DFT results

We ran WC on Nb6TeSe (Pm-3) (remark: doubtful: it includes the strain energy of another functional's geometry) and found that its mixing enthalpy with respect to Pm-3n Nb3Te and Pm-3n Nb3Se is 17.49 meV/atom.